Simulation summary

| formula | symmetry | case | functional | remark | result |
|---|---|---|---|---|---|
| hydroxylated β-Ga2O3(010) surface with 5.8 terminal and 5.8 bridging OH groups per nm² | - | O atom (in C5H7O2; bonded to C, and to Ga of the surface; accepting an H bond from O) of reacted acetylacetone (enol) (split into C5H7O2 (on Ga) and H (on O)), coverage = 0.73/nm2 | HSE06 ΔSCF on r2SCAN+rVV10 geometries | not checked against measurements; other products may be lower | ΔBE(O 1s) relative to gas-phase acacH (O bonded to C) -0.63 eV |
| dissociation of adsorbed Si3H8 into SiH3SiH2SiH2* and H* on the Co/Si-terminated (100) surface of CoSi at a Cp precoverage of 1.9 nm⁻² | - | periodic surface cell of 1.56 square nanometres | rev-vdW-DF2 | not checked against measurements; an adsorbate has partly split; an adsorbed state may be short-lived; it may split as it lands | reaction energy at infinite separation of the adsorbed species -0.42 eV |
| a-InGaZnO4 | - | reaction Zn-O + NH3 → Zn-NH2 + H-O of one molecule with one Zn-O bond, at one 1.95 Å bond picked for a low transition state and for a low product, with the attacked Zn bonded to 4 O, and the leaving O to 2 Zn, 1 Ga and 1 In at angles of 90°, 104° and 157° to the bond | PBE0-D3(BJ) on r2SCAN+rVV10 geometries | barely checked against measurements; a learned potential made the glass; other bonds change too; probably about 0.2 eV too low, to judge by coupled cluster on molecules; the search is unsure in glasses with a metal; the attacked bond doesn't fully break; a higher saddle may lie on the way | reaction barrier measured from the free molecule and the empty glass 0.05 eV |
| S-adsorbed Si(100) (θ = 3.4 S/nm², clean starting surface: p(2×2), buckled dimers) | - | removal of one surface atom as Si(g), in-plane supercell area: 1.18 nm2 | RPBE//r2SCAN+rVV10 | not checked against measurements; a rebuilt layer, which a real surface needn't reach; an upper bound | E_removal (easiest site found, any ligands from the surface) 5.53 eV |
| HfO4Zr | Pc | C replacing O next to La replacing Hf, polar orthorhombic, layer-by-layer Hf/Zr ordering on (001), defect charge 0, total spin 1/2, O site (nearest neighbors: 2 Hf + 2 Zr, avg. 2.19 Å), defect point group ≈ C1 | PBEsol on HSE06 geometries | this charge is never the stable one | total carbon spin population 0.53 electrons; total hafnium spin population 0.03 electrons; total lanthanum spin population 0.02 electrons; total oxygen spin population 0.32 electrons; total zirconium spin population 0.10 electrons |
| Ba-substituted rocksalt CaO (4 Ba_Ca per 16-f.u. cell) | - | quasi-random site occupation (one cell), zero-stress geometry | r2SCAN+rVV10 | not checked against measurements | formation energy with respect to 0.75 rocksalt CaO + 0.25 rocksalt BaO 192.8 meV per formula unit |
| o-HfO2 | Pca21 | Sr replacing Hf next to Y replacing Hf, charge 0, spin 1/2, about C1 symmetry, nucleus: Hf with 7 O at 2.02 to 2.25 Å, 4.39 Å from the atom with the most spin | r2SCAN on HSE06 geometries | a lower, rearranged state exists; the electron may be partly the host's own | site spin magnetisation (Voronoi-cell integration) 0.001 electrons |
| InP | F-43m | C substituting for P at the P core of a 30° Shockley partial, Burgers vector 1/6⟨112⟩, line along ⟨110⟩, glide plane (111), core structure: glide set, with its core atoms paired along the line, one defect per 16.7 Å of line | r²SCAN | - | nearest-neighbor distance of C at the dislocation core, charge state -1 2.18 Å; Löwdin atomic charge of C at the dislocation core (defect charge state -1) -0.85 e; separation between the most favourable binding site and the centre of the dislocation core in charge state -1 4.0 Å; Voronoi excess volume, before segregation, of its most favourable core site at charge -1 -5.0 % |
| Si2Zr | Cmcm | Sb replacing Zr, chemical potentials bounded by the elemental phases or spontaneous vacancy formation, competing compounds not considered | RPBE on r2SCAN geometries | not checked against measurements | Sb impurity formation energy in the Zr-rich limit, referenced to bulk Sb 4.71 eV; Sb impurity formation energy in the Si-rich limit, referenced to bulk Sb 3.05 eV |
| 2H-MoS2 | P63/mmc | O on S's site, 2H polytype, at the measured lattice, charge 0, C3v symmetry | RPBE | - | mean separation of the defect's oxygen atom from 3 neighbouring molybdenum atoms 2.080 Å |
| β-Si3N4(0001) with NH2 at 6.0 × 10¹⁴ cm⁻² and NH at 6.0 × 10¹⁴ cm⁻² | - | reaction N-H* + SnMe(NMe2)3 → N-SnMe(NMe2)2* + HNMe2 (first ligand exchange), computational cell spanning 1.50 nm^2 | HSE06-D3(BJ)//r2SCAN+rVV10 | - | E_LUMO of the reacted slab vs. vacuum (any gas-phase product removed) -0.86 eV |
| Ru | P63/mmc | free-standing 0.68 nm thick (11-20) film, 5 atomic layers, with 5 Cl atoms/nm² adsorbed in an ordered layer on the top face | PBEsol on rescaled r2SCAN geometries | not checked against measurements | energy of adsorption per chlorine atom from 1/2 Cl2, negative when bound, neglecting zero-point vibrations -2.56 eV |